DFT results

Compound; Space group; System; Theory; Remark; Formation energy per atom [eV per atom]; measured
wurtzite AlN; P63mc; -; PBE+D3(BJ); doubtful: it includes the strain energy of another functional's geometry; -1.48; formation enthalpy = -80 kcal/mol, or -1.73 eV/atom (291 K)
SiBiI; P3m1; -; LDA; doubtful: it includes the strain energy of another functional's geometry; 0.00; -
Pd2CuIn; P-6m2; -; PET-MAD-S 1.6 (machine-learned potential); -; -0.10; -
ordered In0.5Al0.25Ga0.25Sb0.25As0.75; R3m; -; MACE-MPA-0 (machine-learned potential); -; -0.24; -
PbCaSn2O6; I-42m; -; SCAN; doubtful: it includes the strain energy of another functional's geometry; -2.01; -
ordered ReMoS1.5Te2.5; Pm; -; PET-OMat-S (machine-learned potential); doubtful: it includes the strain energy of another functional's geometry; -0.28; -
FeSi2; P6/mmm; -; PET-OMat-S (machine-learned potential); -; 0.25; FeSi2 (β-lebeauite, Cmce): formation enthalpy = -19.4 kcal/mol, or -0.28 eV/atom (298 K)
Hf2VTiN4; Cmmm; -; PBEsol; -; -1.65; -
Mg2ReB6; P6/mmm; -; WC; doubtful: it includes the strain energy of another functional's geometry; -0.11; -
CsRbTiCl6; F-43m; -; PBEsol; -; -1.90; -
MgFeAs; Pnma; -; PBE; -; -0.29; -
ThAu2Ge2; P4/nmm; -; SevenNet-0 (machine-learned potential); doubtful: it relaxed to a cell whose proportions differ from the given one's by over 8%; -0.48; -
ordered Hf0.625Ti0.375N; C2/m; -; MS2; doubtful: it includes the strain energy of another functional's geometry; -1.83; -
ordered Ga0.5Al0.5N; P3m1; P3m1 order with 38% unlike pairs; SevenNet-0+D3(BJ) (machine-learned potential); -; -1.08; -
PbSnTe2; P4/mmm; -; r2SCAN; -; -0.38; -
MoMn; Pm-3m; -; PBE; -; 0.17; -